According to SOGGA, a neutral Zn monovacancy (V_Zn) (next to 4 Al and 8 Zn) in AlZn3 (P4/mmm) (32-atom cell) (remark: doubtful) has a N(E) within ~0.4 eV of E_F of 0.284 states/eV per atom.
At the PBEsol+SOC level, a (110) film of LaCaS2 (about 12 Å thick ({100} on the underlying cubic axes), with Sr for the outermost Ca) shows a N(E) within ~0.2 eV of E_F of 0.356 states/eV per atom.
At the HSE12s level, Mn-site vanadium in MnNa2TeO6 (R3) (1 in 4) (remark: doubtful) shows a computed maximum gap around the Fermi energy of 3.733 eV.
According to r²SCAN, Cu-site Li (Li_Cu) in Cu4AgGd (F-43m) (1 in 16) has a N(E) within ~0.4 eV of E_F of 0.441 states/eV per atom, a near-E_F spin polarization of -8.71 %, a net spin magnetic moment per cell of 29.47 μ_B and a largest atomic spin magnetic moment of 6.855 μ_B.
According to HSE12, the (010) surface of NiPdPt2Fe2 (Cm) (5.7 Å film) has a computed band gap of 0.0 eV.
According to r²SCAN, a (100) film of AlCu8 (about 8 Å thick ({110} on the underlying cubic axes), with Ag for the outermost Cu) (remark: doubtful) has a work function φ of 4.2 eV.
According to HLE17, the (110) surface of AgAt (F-43m) (11.7 Å film) (remark: doubtful: the cells may differ in a second way, such as a distortion that only some of them made, so their differences needn't come from the stated change) has a computed band gap of 1.7 eV.
At the M11 level, Pb7SnSe3Te5 (P1) shows a computed maximum gap around the Fermi energy of 4.351 eV and a computed E_gap (HOMO-LUMO) of 4.351 eV.
According to DFT-LDA, C-site B (B_C) (site 5 of 6) in Mo3TiSi2C6 (P3m1) (1 in 24) (remark: doubtful: the cells may differ in a second way, such as a distortion that only some of them made, so their differences needn't come from the stated change) has a N(E) within ~0.4 eV of E_F of 0.422 states/eV per atom.
At the HSE level, Cd4Pt2Ba (P42/mnm) shows a N(E) within ~0.4 eV of E_F of 0.316 states/eV per atom.
At the OFR2 level, LaCdMg3Sr3 (I4mm) (remark: doubtful: it includes the strain energy of another functional's geometry) shows a ΔE_f of -0.1 eV/atom.
At the r²SCAN level, the (100) surface of InPt2Y2 (P4/mbm) (15.4 Å film) shows a mean NN distance of 2.853 Å, a distance between the top and bottom atomic planes of the slab of 14.10 Å and a min. internuclear distance of 2.799 Å.
At the GGA-PBEsol level, NiInO3 (R3c) (remark: doubtful: the moment doesn't fit the electron count, so bands are partly filled on this k-mesh) shows a largest atomic spin magnetic moment of 0.717 μ_B.
At the vdW-DF-cx level, the (100) surface of Sr4Ba5 (I4/mmm) (7.2 Å film) shows a work function φ of 0.7 eV.
At the PET-MAD-S 1.6 (machine-learned potential) level, BiK2Rb (P-6m2) shows a bulk modulus K of 11 GPa.
At the r²SCAN level, Al2W3Nb2Ta (C2) shows an average volume per atom of 16 A^3/atom.